Simulation summary

one-shot HSE06 on r2SCAN+rVV10 orbitals and geometries run on antipolar Pbca Hf₀.₅Zr₀.₅O₂ (100) slab in vacuum (6 cation layers), indexed on a 10.0 × 5.2 × 5.1 Å cell, Hf and Zr in alternate planes, at +3% biaxial strain, bare (remark: this method missed its lab check; the k-mesh can miss a band edge) finished: IE from the bulk valence band edge (two-face mean) = 8.70 eV
PW6B95-D3(BJ)//ωB97X-D3(BJ) run on gas-phase reaction CH3C(O)OH + cyclo[OSiH2OSiH2OSiH2OSiH2] → CH3C(O)OSiH2OSiH2OSiH2OSiH2OH, second reactant: a molecular model of a siloxane ring of four Si; surface modeled: silica (remark: not checked against measurements) finished: enthalpy change from reactants to products at 298 K = -10.5 kJ mol⁻¹